According to PET-MAD-S 1.6 (machine-learned potential), ordered Mg0.4Zn0.6S0.2Se0.8 (P1) has an isotropic shear modulus μ (Hill approximation) of 24.67 GPa, a VRH Young's modulus of 64.70 GPa, a largest normal-mode wavenumber at the simulation cell's Brillouin-zone center of 333.7 1/cm, an excess enthalpy over a mechanical mixture of I-4 Zn5SSe4 and I-4 Mg5SSe4 of 15.84 meV/atom, an isotropic Poisson ratio (VRH) of 0.312 and an isotropic aggregate V_P of 4.629 km/s.

At the PET-OMat-S (machine-learned potential) level, Cd5PbS6 (C2/m) shows an isotropic shear modulus μ (Hill approximation) of 29.40 GPa, a VRH Young's modulus of 76.02 GPa, a largest normal-mode wavenumber at the simulation cell's Brillouin-zone center of 253.4 1/cm, an excess enthalpy over a mechanical mixture of Fm-3m PbS and Fm-3m CdS of 8.513 meV/atom, an isotropic Poisson ratio (VRH) of 0.293 and an isotropic aggregate V_P of 4.063 km/s.

At the MACE-MPA-0+D3(BJ) (machine-learned potential) level, CaCoH6Li (F-43m) shows an isotropic shear modulus μ (Hill approximation) of 33.69 GPa, a VRH Young's modulus of 83.44 GPa, a C11 of 100.8 GPa, a C12 of 29.29 GPa, a C44 of 32.39 GPa and an isotropic Poisson ratio (VRH) of 0.238.

At the EAM (force field) level, MoTa7 (R-3m) shows an isotropic shear modulus μ (Hill approximation) of 73.44 GPa, a VRH Young's modulus of 196.3 GPa, a C11 of 306.8 GPa, a C12 of 152.8 GPa, a C13 of 140.3 GPa and a C33 of 317.5 GPa.

At the DFT (PBEsol) level, CuAgHPS4 (P1) shows an isotropic shear modulus μ (Hill approximation) of 19.57 GPa, a VRH Young's modulus of 50.20 GPa, a largest normal-mode wavenumber at the simulation cell's Brillouin-zone center of 2323 1/cm, an excess enthalpy over a mechanical mixture of P1 Ag2HPS4 and P1 Cu2HPS4 of 1.469 meV/atom, an isotropic Poisson ratio (VRH) of 0.283 and an isotropic aggregate V_P of 4.061 km/s.

According to DFT (PBEsol), Ba2O6SrZn3 (C2) has an isotropic shear modulus μ (Hill approximation) of 33.71 GPa, a VRH Young's modulus of 90.34 GPa, a largest normal-mode wavenumber at the simulation cell's Brillouin-zone center of 625.2 1/cm, an excess enthalpy over a mechanical mixture of P3121 BaZnO2 and P3121 SrZnO2 of 1.481 meV/atom, an isotropic Poisson ratio (VRH) of 0.340 and an isotropic aggregate V_P of 4.946 km/s.

At the DFT (r2SCAN) level, ordered Pt2AgSe2.5S0.5 (Cm) shows an isotropic shear modulus μ (Hill approximation) of 21.82 GPa, a VRH Young's modulus of 58.58 GPa, an excess enthalpy over a mechanical mixture of P-3m1 Pt2AgSe3 and P-3m1 Pt2AgS3 of 2.823 meV/atom, an isotropic Poisson ratio (VRH) of 0.343, an isotropic aggregate V_P of 3.083 km/s and an aggregate shear-wave velocity V_S of 1.508 km/s.

According to PET-OMAD-S (machine-learned potential), Pd5Pt (P-6m2) has an isotropic shear modulus μ (Hill approximation) of 39.62 GPa, a VRH Young's modulus of 111.8 GPa, a C11 of 283.7 GPa, a C12 of 208.5 GPa, a C13 of 151.7 GPa and a C33 of 296.2 GPa.

According to MACE-MPA-0 (machine-learned potential), Co4BC (Fdd2) (remark: doubtful: it relaxed to a cell whose proportions differ from the given one's by over 8%) has an isotropic shear modulus μ (Hill approximation) of 53.11 GPa, a VRH Young's modulus of 146.3 GPa, a largest normal-mode wavenumber at the simulation cell's Brillouin-zone center of 623.0 1/cm, an excess enthalpy over a mechanical mixture of Pnnm Co2C and Pnnm Co2B of 12.03 meV/atom, an isotropic Poisson ratio (VRH) of 0.378 and an isotropic aggregate V_P of 5.928 km/s.

At the MACE-MPA-0 (machine-learned potential) level, Ru5Ir2Ni3 (P3m1) shows an isotropic shear modulus μ (Hill approximation) of 152.6 GPa, a VRH Young's modulus of 389.0 GPa, a C11 of 564.5 GPa, a C12 of 205.4 GPa, a C13 of 162.9 GPa and a C33 of 433.4 GPa.

According to PET-OMat-S (machine-learned potential), Fe4Hf5Zn (P4/mmm) has an isotropic shear modulus μ (Hill approximation) of 68.68 GPa, a VRH Young's modulus of 177.8 GPa, a C11 of 264.3 GPa, a C12 of 84.83 GPa, a C13 of 93.23 GPa and a C33 of 226.5 GPa.

According to EAM (force field), Fe3Ni2Pt5 (P2/m) has an isotropic shear modulus μ (Hill approximation) of 55.14 GPa, a VRH Young's modulus of 152.2 GPa, an isotropic Poisson ratio (VRH) of 0.380, an isotropic aggregate V_P of 4.168 km/s, an aggregate shear-wave velocity V_S of 1.833 km/s and an elastic-constant Debye temperature T_D of 263.7 K.